We ran HSE06 ΔSCF on r2SCAN geometries on H_i-F_O in ZrSiO4 (zirconium silicate) (space group I4_1/amd) (charge 0, atom: F with 1 Si at 2.12 Å, 2 Zr at 2.19 to 2.25 Å and 7 O at 2.37 to 2.74 Å, part of the defect) (remark: such values missed their lab check, which had only other elements) and found that its F 1s core-level shift with respect to F_O in the +1 charge state is -3.16 eV. We ran harmonic transition-state theory on optB88-vdW//rev-vdW-DF2 on Ta(HI)NI3* dissociation into TaNI3* + HI* on the nitrogen-terminated (10-11) surface of ε-TaN (remark: the same calculation in rev-vdW-DF2 missed its lab check on barriers; only an estimate, as no saddle converged) and found that its log10(k1/s⁻¹), forward step, T = 200 °C is 6.7, its log10(k1/s⁻¹), forward step, T = 300 °C is 7.8, its log10(k1/s⁻¹), forward step, T = 400 °C is 8.6 and its log10 kb (s⁻¹ per site, unit coverages) at 300 °C is -1.2. We ran HSE06 on C_i in AlGa3P4 (space group P-43m) (an ordered alloy) (remark: a lower state may be missing; this method missed its lab check on levels) and found that its emission FWHM at 300 K for hole capture in charge state -1 is 0.37 eV. We ran ωB97X-D3(BJ) on the abstraction reaction Hf(CH3O)4 + O → Hf(CH3O)3(HCHO) + OH in the gas phase and found that its ΔSr(T = 298 K, P = 1 bar) is 60.0 J/(mol K) and its zero-point energy correction to the reaction enthalpy is -16.4 kJ mol⁻¹. We ran PBEsol on an ordered alloy formed by replacing 1 out of every 16 Ge atoms with Al in Ge (germanium) (space group Fd-3m) (neutral Ge15Al cell of symmetry F-43m, in shear on (111) along [11-2], other stresses relaxed) (remark: not checked against measurements; earlier instabilities weren't tested) and found that its ideal shear strength τ_max (first peak of true stress vs. strain) is 4.61 GPa, its engineering shear strain γ at the ideal shear strength is 24.5 % and its solute-induced relative change in the ideal shear strength (ISS) of the host is -2.7 %. When the elementary step *CH2CCHCCH2 → *CH2CCHCCH + *H on the Ni/Si-terminated (010) facet of NiSi in the cell setting with b < a < c is calculated with harmonic transition-state theory on r2SCAN+rVV10//rev-vdW-DF2 (remark: the same calculation in rev-vdW-DF2 missed its lab check on barriers; the barrier may be too low, as DFT didn't follow the whole path), the log10(k1/s⁻¹), forward step, T = 200 °C is 0.9, the log10(k1/s⁻¹), forward step, T = 300 °C is 3.0, the log10(k1/s⁻¹), forward step, T = 400 °C is 4.5 and the log10 kb (s⁻¹ per site, unit coverages) at 300 °C is 2.6. When Ti on Si's site near the interface of pseudomorphic Si0.75Ge0.25 on Si(001) (2.1 Å into the Si0.75Ge0.25 from interface 1, at a site bonded to 4 Si, Fermi level at the VBM of Si0.75Ge0.25, against hcp Ti and Si) is calculated with r2SCAN (remark: one site in one model; not checked against measurements), the ΔEf, charge state 0 is 2.07 eV and the ΔEf, charge state -1 is 2.55 eV. We ran r2SCAN on vacancy-mediated migration of Fe in RhAl (rhodium aluminide) (space group Pm-3m) (on Al's site, paired with a vacancy of Al) (remark: this method missed its lab check) and found that its Q at fixed vacancy concentration is 2.60 eV.